DFT results

LAK on r2SCAN geometries predicts that 4H-SiC (P63mc) with Te on 0.781% of the Si sites (3.8×10²⁰ cm⁻³) (periodic array of neutral dopants, site beside 4 C (hexagonal), at the undoped r2SCAN lattice, site symmetry 3m, no spin-orbit coupling) (remark: not checked against measurements; another form is close in energy, and other methods may prefer it) has an electron–dopant scattering potential (rms matrix element × cell volume) for states 1.18 Å⁻¹ apart and 0.00 eV from the band edge of 50 eV Å³.

r2SCAN+rVV10//rev-vdW-DF2 predicts that H transfer from adsorbed CH2N to the Ni/Si-terminated NiSi(010) surface (unit cell with b < a < c) to give HCN* and H* (remark: the same calculation in rev-vdW-DF2 missed its lab check) has a reaction barrier measured from the adsorbed reactant of 1.07 eV.

transition-state theory on rev-vdW-DF2//r2SCAN+rVV10 predicts that the etch step (*O)3Si(SH) + HF(g) → (*O)2SiF(SH) + *OH (HF breaking the Si-O back bond) on α-cristobalite SiO2 cut along the (101) plane and hydroxylated to 4.9 Q³ Si–OH groups per nm² (1.63 nm² cell) (remark: r2SCAN+rVV10 missed its lab check on barriers) has a log₁₀ of the barrier-crossing rate (s⁻¹ per free site) from the gas phase at 25 °C and 1 Torr of -10.8, a log₁₀ of the barrier-crossing rate (s⁻¹ per free site) from the gas phase at 250 °C and 1 Torr of -5.3, a log₁₀ of the barrier-crossing rate (s⁻¹ per free site) from the gas phase at 600 °C and 1 Torr of -2.3, a log10 of the rate constant in s⁻¹ for reaction from the adsorbed state at 25 °C of -8.7, a log10 of the rate constant in s⁻¹ for reaction from the adsorbed state at 250 °C of 0.1 and a log10 of the rate constant in s⁻¹ for reaction from the adsorbed state at 600 °C of 4.8.

transition-state theory on rev-vdW-DF2//r2SCAN+rVV10 gives (cyclopentadienyl)tris(dimethylamido)hafnium adsorbed on a full inhibitor layer of butyltrihydroxysilane (bound by Si(nBu)(OH)3 + NH2* → SiC4H11O3* + NH3; 3.4 per nm²) on amorphous Si3N4 surface with 4.3 NH2 nm⁻² and 4.3 NH nm⁻² (1.16 nm² cell, gas at 10 Pa) (remark: not checked against measurements; one patch of a glass that a learned potential made; the slab has a lower form; with estimated vibrations) a log10 of the equilibrium fractional coverage of the molecular (non-dissociated) precursor state at 250 °C, ignoring its reactions of -10.1.

r2SCAN gives interstitial I in Al3Sc [Pm-3m, No. 221] (most stable site, I takes a site of Al and pushes that atom out, I next to 10 Al and 4 Sc, host Al displaced off the lattice sites) (remark: rough, from a coarse k-mesh) a trace of the relaxation volume tensor of 43.5 Å3.

r2SCAN+rVV10 predicts that magnesium and silicon co-doped zinc blende AlN, 25 at.% Mg and 25 at.% Si on the cation sublattice (stress-free, one quasi-random Al24Mg12Si12N48 cell) (remark: the same calculation in HSE06 missed its lab check) has a calculated band gap (counting any defect levels) of 2.62 eV.

PBE0-D3(BJ)//ωB97X-D3(BJ) gives the gas-phase dissociation TaF4(NHMe) → TaF3(NHMe) + F (remark: not checked against measurements) a 0 K bond dissociation energy of 6.16 eV.

harmonic transition-state theory on RPBE//rev-vdW-DF2 gives the reaction IrCl(CO)3* → IrCl(CO)2* + CO* on Si-terminated IrSi(011) (axes b < a < c) (remark: it probably has a faster way to split) a log10(k1/s⁻¹), forward step, T = 200 °C of 12.5, a log10(k1/s⁻¹), forward step, T = 300 °C of 12.6, a log10(k1/s⁻¹), forward step, T = 400 °C of 12.6, a log10 of the reverse rate constant in s⁻¹ at 300 °C, per site at unit coverages of 6.7 and a log10 γ at 300 °C, γ = reaction probability per gas-surface collision of 0.0.

PBEsol gives the band of the Si-H stretch of SiH bonded to two C and Si (one mode per cell) at the reacting site after the step CH3(g) + H* → CH4(g) (at a surface Si atom) on H-covered 3C-SiC(001)-2×1 (1.5 nm² cell) (remark: the product may have lower forms) a harmonic frequency ω of 2100 1/cm.

PBE0-D3(BJ) gives the gas-phase reaction SbH2Et → SbH2 + Et a BDE at 298 K of 219.2 kJ mol⁻¹ and a ΔS of reaction at T = 298 K and p = 1 bar of 175 J/(mol K).

PBEsol + Boltzmann transport with a constant mean free path gives Ni3InN [Pm-3m] (r2SCAN structure) (remark: the same calculation in r2SCAN missed its lab check) a Hall carrier concentration nH at 295 K (from the magnitude of the mean RH) of 1.00 ×10²² cm⁻³ and a Hall mobility at 295 K normalized to a 1 nm mean free path of 3.13 cm2/V·s.

CCSD(T)//ωB97X-D3(BJ) predicts that the Br-loss channel forming SiHClI⁻ in DEA to gaseous SiHClBrI (remark: not checked against measurements) has a reaction threshold energy from thermochemistry at 0 K of 1.24 eV.